Simulation summary

## the gas-phase dissociative electron attachment e⁻ + SiHClBrI → SiHClBr⁻ + I
r²SCAN-D4//ωB97X-D3(BJ) results
remark: not checked against measurements
thermochemical threshold energy at 0 K: 0.74 eV

## Cu2O(100) with 5.6 bridging OH per nm² (a model of copper's native oxide), bis(ethylcyclopentadienyl)ruthenium adsorbed on a full inhibitor layer of butanethiol (bound by BuSH + OH* → C4H9S* + H2O; 5.6 per nm²), less one molecule per cell,, 1.43 nm² cell
r²SCAN+rVV10 results
shortest distance from the molecule's H to an inhibitor's H: 2.22 Å
height of the precursor's Ru above the undisturbed layer's top heavy atom: 1.4 Å
net Bader charge of the adsorbed molecule: 0.01 e

## cyclo[C(CH2CH3)(SiCl)CHCHCHCH] adsorbate on the Ni-terminated δ-Ni2Si(100) facet (axes b < a < c)
rev-vdW-DF2 results
net Bader charge on the adsorbate: 0.03 e
work function change on adsorption (one adsorbate per 1.05 nm²): -0.56 eV
highest harmonic wavenumber of the adsorbate: 3099 cm-1

## Cu at the (10-11)[1-210] symmetric tilt grain boundary in hcp Ru, 1.52 solute atoms per nm²
r²SCAN results
remark: this method missed its lab check
segregation energy from its most stable site in bulk Ru (negative if bound) (most stable site): -0.54 eV

## gas-phase reaction Pd(dmap)2 → Pd(dmap) + dmap, dmap: 1-dimethylamino-2-propoxo
CCSD(T)//PBE0-D3(BJ) results
remark: not checked against measurements
bond dissociation enthalpy at 298 K: 447.6 kJ/mol

## A-lanthana, vacancy-vacancy pair (V_La–V_O), charge -2, spin 1/2, on the O site with 4 La at a mean 2.39 Å, about Cs symmetry, nucleus: O with 4 La at 2.34 to 2.42 Å, 2.34 Å from the atom with the most spin, mean of 2 alike
PBEsol on HSE06 geometries results
isotropic ¹⁷O hyperfine coupling a: -2.46 MHz
axial ¹⁷O hyperfine coupling b (A∥ = a + 2b): -1.02 MHz
quadrupole coupling eQVzz/h of ¹⁷O: -0.51 MHz
net spin on the atom (in its Voronoi cell): 0.052 electrons

## dissociation step *Co(CH2CHCH2)(CO)2 → *Co(CH2CHCH2)(CO) + *CO on the (100) facet of CoSi terminated by both Co and Si
optB88-vdW//rev-vdW-DF2 results
remark: this method puts whole depositions too far uphill
reaction energy (each species adsorbed separately): -0.57 eV

## amorphous phase of In-Ga-Zn-O with 2:1:2 cation stoichiometry, In atom (neighbours O at 2.07, 2.19, 2.26 and 2.61 Å; nearest metal Zn at 2.89 Å; 2.74 Å from the defect) with the most spin in its sphere at an O vacancy holding one H (charge 0; as H on metal; the missing O was bonded to 1 In, 1 Ga and 1 Zn; nearest metals Ga at 1.8 Å, Zn at 1.9 Å, In at 2.7 Å, Zn at 3.0 Å and Zn at 3.3 Å)
r²SCAN results
remark: a learned potential made the glass; it may ionize in a larger cell; this form is never the stable one in HSE06
net s spin on the atom (in its PAW sphere): 0.203 electrons
net p spin on the atom (in its PAW sphere): 0.079 electrons
net d spin on the atom (in its PAW sphere): -0.001 electrons

## a-InZnO (In:Zn = 2:1), O atom (bonded to 4 In at 2.08 to 2.28 Å), quenched, defect-free, sample ID 2
HSE06 on r²SCAN geometries results
remark: such values missed their lab check; a learned potential made the glass
quadrupole coupling C_Q of ¹⁷O: 3.28 MHz

## Cl on O's site in amorphous In-Zn oxide (In:Zn = 1:3), at an O site originally bonded to Zn at 1.98 Å, Zn at 2.03 Å, Zn at 2.04 Å, In at 2.06 Å
HISS results
remark: a learned potential made the glass; not checked against measurements; one site in one model
reaction energy of filling the O vacancy (negative if favourable) (from ½Cl2, charge 0 when empty and +1 when filled, Fermi level at the conduction band minimum): -1.45 eV
reaction energy of filling the O vacancy (negative if favourable) (from ½Cl2, charge +2 when empty and +1 when filled, Fermi level at the conduction band minimum): -1.38 eV

## Hf/h-BN free-standing monolayer with a pentagon-heptagon grain boundary, tilt angle 21.8°, homoelemental B-B bonds (one Hf atom), as adsorbed, incident from above, supercell with 96 atoms in the sheet
r²SCAN+rVV10 results
remark: the cell has a second, opposite boundary
highest filled level relative to the vacuum (on the atom's side): -3.77 eV
lowest empty level relative to the vacuum (on the atom's side): -2.84 eV

## free-standing α-PbO2-type (Pbcn) TiO2(100) slab with 5 cation layers, pristine surface, indexed using lattice parameters 4.5, 5.5 and 4.9 Å
one-shot HSE06 on r²SCAN+rVV10 orbitals and geometries results
remark: not checked against measurements; the k-mesh can miss a band edge
ionisation energy (mean of both faces): 8.83 eV

## interstitial S at the asymmetric 52.2° grain boundary (3 -4 0)/(2 -11 10) (Σ75) in bcc Mo, site ranked 1 of 93 from the most stable by a learned potential, 0.67 solute atoms per nm²
r²SCAN + Landauer transport results
remark: this method missed its lab check on pure metals' clean boundaries
specific resistance added to the clean boundary's: 0.022 fΩ m²
specific resistance: 0.966 fΩ m²
mean electron reflection probability (incident from the (3 -4 0) grain): 53.6 %
mean electron reflection probability (incident from the (2 -11 10) grain): 52.9 %
Landauer conductance per area: 0.5509 ×10¹⁵ S/m²

## substitutional N on the O site in amorphous In-Ga-O (In:Ga = 1:2), O site originally coordinated by three Ga atoms at 1.86, 1.87 and 2.06 Å
DD-PBE0 results
remark: a learned potential made the glass; not checked against measurements, and a related check on crystals missed; one site in one model
transition level below conduction band (+1/-1): 1.53 eV
transition level above valence band (+1/-1): 2.38 eV

## amorphous SiO2 with 4.1 OH/nm², band of the O-H stretch of hydrogen-bonded OH bonded to Si (the higher in wavenumber of 2 such; 2 modes per cell) at the reacting site after the step O-SiHCl2* + H2O → O-SiHCl(OH)* + HCl (earlier: SiHCl3 binds at O-H and loses Cl as HCl), 1.5 nm² per periodic cell
GGA-PBEsol results
remark: not checked against measurements; one small patch, and a learned potential made the glass; the product may have lower forms
infrared intensity (per cell, field normal to the surface): 190 km/mol

## hydroxylated α-Al2O3(0001) slab bearing 15.3 bridging OH per square nanometer of surface, band of the bend of OH bonded to Mo (mixed with the Mo-O stretch of O bonded to Al and Mo; one mode per cell) at the reacting site after the step O-MoF5* + H2O → O-MoF4(OH)* + HF (earlier: MoF6 binds at O-H and loses F as HF), 1.4 nm² per periodic cell
GGA-PBEsol results
remark: not checked against measurements; the product may have lower forms; rough, from few k-points
infrared intensity (per cell, summed over both in-plane directions): 170 km/mol

## amorphous InGaZnO4 of low density (5.53 g/cm³), Ga atom (bonded to 4 O; 3.48 Å from the defect) at an O vacancy holding one H (charge +1; as H on metal; the missing O was bonded to 2 In and 1 Ga; nearest metals Ga at 2.0 Å, In at 2.1 Å, In at 2.7 Å, Ga at 3.0 Å and Zn at 3.3 Å)
r²SCAN results
remark: such values missed their lab check; a learned potential made the glass
quadrupole coupling C_Q of ⁷¹Ga: 21.9 MHz
field-gradient asymmetry η: 0.73

## B2 ruthenium aluminide, sulfur substitutional on aluminum
RPBE results
remark: not checked against measurements
relaxation volume: -2.5 Å³
slope of the formation energy with tensile biaxial strain in the (001) plane: 33 meV/%
slope of the formation energy with tensile strain under uniaxial stress along [100]: 11 meV/%

## wurtzite-type AlN containing 4.17 at.% substitutional phosphorus on an anion basis, fully relaxed Al48P2N46 supercell, single-domain
r²SCAN results
remark: not checked against measurements
elastic constant C11: 386 GPa
elastic constant C12: 134 GPa
elastic constant C13: 100 GPa
elastic constant C33: 371 GPa
elastic constant C44: 116 GPa

## cleavage of the Si–Ge bond by HCl in water for the Si(GeH3)(OH)2-GeH3 cluster model of SiGe, 3 additional explicit water molecules, 1 M preassociated etchant, direct pathway without adduct formation
r²SCAN-D4/SMD//B3LYP-D4 results
remark: this method missed its lab check; the change with temperature is unreliable; ωB97M-V's barriers for Ge and SiGe are far above those from measured etch rates
log10 of the Eyring rate per bond in s⁻¹ (80 °C, 1 mol/L of preassociated etchant): -2.9

## SiO2 on (001)-oriented Si, O atom (bonded to 1 H at 0.98 Å and 1 Si at 1.60 Å with an angle of 122°; 3.2 Å from the defect's centre; 3.9 Å into the amorphous SiO2 from the interface) at a Si dangling bond (backed by three O) with added NH2 (charge 0; 2.7 Å into the amorphous SiO2 from the interface) in a stack
r²SCAN ΔSCF on HSE06 geometries results
remark: atoms' shifts narrowly missed their lab check; one small model of the interface
core-level O 1s binding-energy shift (relative to the same atom without the defect): -0.45 eV

## HF-assisted hydrolysis of the Ge–Ge bond in the germanium cluster model GeH2(GeH3)-GeH3 in aqueous solution, 3 additional explicit water molecules, 1 M etchant, direct pathway without an adduct, not the lowest path found
PBE0-D3(BJ)/SMD//B3LYP-D4 results
remark: this method missed its lab check; rough, as a constrained structure stands in for a saddle; ωB97M-V's barriers for Ge and SiGe are far above those from measured etch rates
Gibbs energy barrier at 25 °C (largest rise from the reactants or any minimum reached first): 180.4 kJ/mol

## two-atom system of uncharged Ti and Br in free space, lowest-energy electronic state found
scalar-relativistic r²SCAN results
energy of the next electron configuration found above the lowest (2 Å apart): 0.01 eV
energy of the next electron configuration found above the lowest (2.2 Å apart): 0.01 eV

## amorphous HfO2 with 6.7 OH/nm², reaction MeSH → SMe* + H* (by S-H scission; MeSH = methanethiol), in-plane cell area 1.19 nm²
rev-vdW-DF2//r²SCAN+rVV10 results
remark: r2SCAN+rVV10 missed its lab check on barriers; one patch of a glass that a learned potential made; other bonds change too
activation barrier (from the adsorbed state): 0.41 eV
transition-state energy (relative to the separated reactants): -0.34 eV